Calculations on a pair made of a F-for-O substitution and a Ge-for-Al substitution in α-Al2O3 (space group No. 167) (in its lowest form at each charge) with HSE (remark: the pair may not be bound; its two charges lie on unlike sites or axes; not checked against measurements) yield a CTL (+2/0) referenced to the valence band edge, cell volume changed hydrostatically by -1.5% of 4.731 eV, a CTL (+2/0) referenced to the valence band edge, cell volume changed hydrostatically by +1.5% of 4.561 eV, a Fermi level above E_V at which the stable charge state changes between +2 and 0, with -2% biaxial strain in the (001) plane of 4.821 eV, a Fermi level above E_V at which the stable charge state changes between +2 and 0, with +2% biaxial strain in the (001) plane of 4.251 eV, a defect level E(+2/0) − E_v in the most stable orientation, uniaxially stressed along [100] to -1% strain of 4.679 eV and a defect level E(+2/0) − E_v in the most stable orientation, uniaxially stressed along [100] to +1% strain of 4.584 eV.